Calculations on LaCuSb [P6₃/mmc, hexagonal] with PET-OMat-S (machine-learned potential) yield a ΔHf of -0.79 eV/atom. With DFT (LDA), we obtain for Na₄H₂O₂BrCl [Pm, monoclinic] an average electron effective mass of 0.37 m0.